Calculated properties

According to LC-ωPBE-D3(BJ)/SMD//B3LYP-D4, the aqueous cleavage of the Si-Si bond of SiH(OH)-SiH2 in the ring SiH(OH)(SiH2)5 (a cluster model of amorphous silicon) by HF (associative pathway, 3 additional explicit waters, etchant concentration 1 mol/L) (remark: this method missed its lab check) has a G(reactant complex) − G(separated reactants) at 25 °C of 16.0 kJ/mol, a G_rel of the 1st TS (Si–F formation with 2-fold H transfer, 25 °C, separated reactants as reference) of 55.5 kJ/mol, a free-energy difference at 25 °C (first intermediate, an adduct, minus separated reactants) of 57.7 kJ/mol, a free energy of the Si–Si cleavage transition state TS2 at 25 °C relative to the reactants at infinite separation of 98.7 kJ/mol, a Gibbs free energy of the second intermediate (bond cleaved, new group on the central atom) relative to the separated reactants at 25 °C of 78.8 kJ/mol and a Gibbs energy ΔG of transition state 3 (involving 2 hydrogen transfers) at 25 °C referenced to the reactants at infinite separation of 76.5 kJ/mol.
At the HSE06 ΔSCF on r2SCAN+rVV10 geometries level, an O atom (in C6O5W; bonded to C; 5.1 Å above the adsorbate-free surface's top heavy atom; one of 2 alike) of reacted W(CO)6 (split into C6O5W (on Ga and N) and O (on Ga)) on clean GaN(101̄0) slab (surface coverage 1.01 nm⁻²) (remark: its lab check passed, but had no case like this; other products may be lower) shows an O 1s BE (vs. E_vac of the adsorbate-free surface, one-point calibration to experiment) of 537.94 eV.
According to RPBE, a single Mg adatom on the Ta(110) surface (remark: the same calculation in r2SCAN+rVV10 missed its lab check on barriers) has a lowest hopping diffusion barrier of 0.102 eV.
According to ωB97M-V/SMD//B3LYP-D4, the aqueous cleavage of the Ge-Si bond of Ge(OH)2-Si on an edge of a ten-atom cage cut from silicon and capped with H, as on a (100) face, with Si elsewhere (a cluster model of SiGe) by HF (associative pathway, 3 additional explicit waters, etchant concentration 1 mol/L) (remark: this method missed its lab check; the change with temperature is unreliable; ωB97M-V's barriers for Ge and SiGe are far above those from measured etch rates) has a largest free energy barrier at 80 °C measured from the reactants or any preceding minimum of 138.8 kJ/mol and a log10 of the Eyring rate constant per bond (s⁻¹) at 80 °C and 1 M etchant of -7.7.
According to HSE06 on r2SCAN geometries, an H atom (neighbours In at 1.94 Å (which has 5 O), In at 2.08 Å (4 O); nearest O at 2.59 and 2.65 Å) at an O vacancy holding one H (charge 0; as H on metal; the missing O was bonded to 3 In; nearest metals In at 2.0 Å, In at 2.1 Å, Ga at 2.4 Å, In at 2.6 Å and Ga at 3.1 Å) in amorphous InGaZnO_x (In/Ga/Zn molar ratio 2/3/1) (remark: a learned potential made the glass; it may ionize in a larger cell; this form is never the stable one in HSE06) has a s contribution to the local spin moment in the PAW sphere of 0.010 electrons.
According to HSE06 on r2SCAN geometries, an O atom (bonded to 1 Ga and 3 Zn; to 1 Ga and 2 Zn without the defect; 3.48 Å from the defect) at an O vacancy holding one H (charge -1; as H on metal; the missing O was bonded to 3 Ga; nearest metals Ga at 1.5 Å, Ga at 1.9 Å, Ga at 2.0 Å, Zn at 2.5 Å and Zn at 3.4 Å) in a-Ga-Zn-O (cation ratio Ga:Zn = 1:2) (remark: such values missed their lab check; a learned potential made the glass; it may ionize in a larger cell; metals trap two of the electrons, and in HSE06 such forms are almost never as stable as charge +1) has a ¹⁷O quadrupole coupling constant (C_Q) of 2.73 MHz.
At the LAK with a full core hole on r2SCAN geometries level, an O atom (neighbours Ga at 1.99 Å (which has 4 O), In at 2.16 Å (5 O), In at 2.20 Å (5 O), In at 2.28 Å (4 O); 3.99 Å from the defect) at an O vacancy (charge 0; the missing O was bonded to 3 In; nearest metals In at 1.7 Å, In at 2.0 Å, In at 2.2 Å, In at 3.2 Å and In at 3.3 Å) in a-In-Ga-O (cation ratio In:Ga = 2:1) (smeared by 1 eV, energy axis anchored to the peak position measured for ZnO) (remark: such values missed their lab check; a learned potential made the glass) shows a rising-edge energy at 0.25 Mb in the O K-edge absorption spectrum of 531.71 eV, an O K-edge absorption centroid position in the 528–548 eV window of 538.11 eV, an O K-edge XAS peak position (1st of 2 peaks) of 533.9 eV and an energy position of oxygen K-edge XANES peak 2 of 2 of 540.4 eV.
According to HSE06, N-site O in wurtzite AlN in P6₃mc (total magnetic moment 0 μB for q = +1 and 1 μB for q = 0) (remark: one charge is never the lowest (negative U); from an extrapolated curve; such barriers missed their lab check, and real ones can be far lower) has a classical barrier for electron capture at charge state +1 (configuration-coordinate diagram) of 0.18 eV and a Marcus electron-capture barrier, q = +1 of 0.21 eV.
At the r2SCAN level, Ta dissolved in Pd₂Si in P6̄2m (rich limits from the elemental reference phases or the onset of spontaneous vacancy formation, neglecting secondary compound phases) (remark: this method missed its lab check) shows an activation energy for Pd-vacancy-mediated diffusion at equilibrium under Pd-rich conditions, referenced to the most stable site of 4.55 eV and an equilibrium activation energy for diffusion by the Pd vacancy mechanism, relative to its most stable site (Si-rich limit) of 2.09 eV.
According to r2SCAN+rVV10, an Au(001) top electrode / P4mm BaTiO₃(001) / SrO-terminated SrRuO₃(001) bottom electrode stack under short-circuit conditions (17 cation planes thick, ending in TiO2, cubic perovskite SrRuO3 and fcc Au strained to fit the film, abrupt single-domain model, polarized away from the top interface, reached by spontaneous reversal from the opposite polarity, planes counted from the interface that the polarization points away from) (remark: not checked against measurements) has a polar cation–anion offset (out of plane, cation plane no. 1) of 0.13 Å, a polar cation–anion offset (out of plane, cation plane no. 2) of 0.08 Å, a polar cation–anion offset (out of plane, cation plane no. 3) of 0.15 Å, a polar cation–anion offset (out of plane, cation plane no. 4) of 0.11 Å, a polar cation–anion offset (out of plane, cation plane no. 5) of 0.14 Å and a polar cation–anion offset (out of plane, cation plane no. 6) of 0.12 Å.
At the ωB97M-V//ωB97X-D3(BJ) level, the exchange reaction WH₃Br₂(g) + SiH₄(g) → WH₄Br(g) + SiH₃Br(g) (remark: not checked against measurements; strong spin-orbit coupling is left out) shows a ΔrH(298 K) of 70.8 kJ/mol, a Gibbs free energy change for the reaction at 100 °C and 1 bar of 63.2 kJ/mol, a Gibbs free energy change for the reaction at 200 °C and 1 bar of 60.7 kJ/mol, a Gibbs free energy change for the reaction at 300 °C and 1 bar of 58.1 kJ/mol and a Gibbs free energy change for the reaction at 400 °C and 1 bar of 55.4 kJ/mol.
At the ωB97M(2) with measured sublimation enthalpies level, Pt(CH₃)₂(CO)₂(g) + HCHO(g) → Pt(s) + 3 CO(g) + 2 CH₄(g) (remark: the same calculation in ωB97M-V missed its lab check) shows an enthalpy of reaction at 298 K of -1.32 eV.